{"compound": "clean Rh(111)", "system": "surface Rh atom (bonded to 9 Rh, and to C of the adsorbate; 0.1 Å above the adsorbate-free surface's top heavy atom; one of 2 alike) beside reacted Cr(CO)6 (split into C4CrO4 (on Rh) and 2 × CO (on Rh)), at a coverage of 1.01/nm²", "method": "PBEsol ΔSCF on r2SCAN+rVV10 geometries", "remark": "its lab check passed, but had no case like this; other products may be lower", "core-level Rh 3d5/2 binding energy (from the Fermi level, calibrated to one measured line) [eV]": 306.84, "core-level Rh 3d5/2 binding-energy shift (relative to the substrate's own line) [eV]": -0.38}